Calculated properties

crystal & symmetry & theory & remark & ΔH$_{f}$ [eV/atom] & experiment \\
\hline
RuCo$_{2}$Pt$_{3}$Ni$_{2}$ & P4mm, no. 99 & WC & doubtful: it includes the strain energy of another functional's geometry & -0.02 & - \\
InSbSeTe$_{2}$ & Cm, no. 8 & rev-vdW-DF2 & - & -0.22 & - \\
BaSeO4 & F-43m & SevenNet-l3i5 (machine-learned potential) & - & -1.50 & BaSeO4 (orthorhombic, Pnma): formation enthalpy = -1145 kJ/mol \\
HfTi3Si3Ge & Pm & optB88-vdW & doubtful: it includes the strain energy of another functional's geometry & -0.67 & - \\
Sn$_{3}$CdMgSe$_{5}$ & Cm, no. 8 & DFT-LDA & - & -0.53 & - \\
zinc-blende ZnS & F$\bar{4}$3m, no. 216 & PBE+D3(BJ) & - & -0.87 & formation enthalpy = -202.9 kJ/mol (sphalerite, 298 K) \\
Sn$_{2}$TeS & P4/mmm, no. 123 & rev-vdW-DF2 & - & -0.36 & - \\
PbSi4C2Ge3 & R3m & SevenNet-0 (machine-learned potential) & doubtful: it includes the strain energy of another functional's geometry & 0.30 & - \\
Ti$_{2}$RuNiSi$_{2}$ & R$\bar{3}$m, no. 166 & DFT (PBEsol) & - & -0.42 & - \\
PtPdSi$_{2}$ & P2$_{1}$, no. 4 & r2SCAN meta-GGA & - & -0.61 & - \\
GaAlAsSb & R3m & WC & - & -0.20 & - \\
Hf$_{4}$S$_{5}$Se$_{2}$Te & Cm, no. 8 & PET-OMat-S (machine-learned potential) & - & -1.41 & - \\
Sn$_{2}$NbMo$_{2}$S$_{10}$ & P$\bar{3}$m1, no. 164 & r2SCAN meta-GGA & doubtful: it includes the strain energy of another functional's geometry & -0.64 & - \\
Pt$_{3}$CoB$_{4}$ & Pm, no. 6 & r2SCAN meta-GGA & doubtful: it includes the strain energy of another functional's geometry & -0.04 & - \\
Cd2Ge2N3Br3 & R3 & DFT (PBEsol) & - & -0.10 & - \\
ScAuH₂F₂ & R3m & DFT-LDA & doubtful: it includes the strain energy of another functional's geometry & -1.60 & - \\
W₂ReS₆O₃ & Cmmm & DFT (PBEsol) & - & -0.65 & - \\
CoNiCu2 & P4mm & RPBE & doubtful: it includes the strain energy of another functional's geometry & 0.10 & - \\
Cu$_{2}$InGaO$_{4}$ & P$\bar{3}$m1, no. 164 & r2SCAN meta-GGA & - & -1.36 & - \\
Li$_{4}$SbVO$_{6}$ & C2, no. 5 & DFT (PBE) & - & -2.00 & - \\
MnFePdNi$_{5}$ & Amm2, no. 38 & MACE-MPA-0 (machine-learned potential) & - & -0.10 & - \\
SrPd$_{2}$As$_{2}$ & P4/mmm, no. 123 & DFT (PBE) & - & -0.75 & - \\
In$_{2}$GaAs$_{3}$ & P3m1, no. 156 & DFT-LDA & doubtful: it includes the strain energy of another functional's geometry & -0.22 & - \\
Ga$_{5}$NP$_{4}$ & R3m, no. 160 & DFT (PBE) & - & -0.29 & - \\